Computed values

a rearranged form of bare monoclinic ZrO2(001), after adsorbing 11.2 HBr per nm², 1.07 nm² cell
functional: r2SCAN+rVV10
remark: a rebuilt layer, which a real surface needn't reach
mean Bader charge before the modification (surface O bonded to 1 H of the added atoms): -1.27 e
mean Bader charge after the modification (surface O bonded to 1 H of the added atoms): -1.31 e
mean length of the intact back bonds to Zr before the modification (surface O bonded to 1 H of the added atoms): 2.021 Å
mean length of the intact back bonds to Zr after the modification (surface O bonded to 1 H of the added atoms): 2.135 Å

ordered In0.25Al0.75P in P-43m, interstitial tungsten atom (W(i)), an ordered alloy
functional: HSE06
remark: a lower state may be missing; a charge may not be stable; this method missed its lab check
highest stable charge: 3 e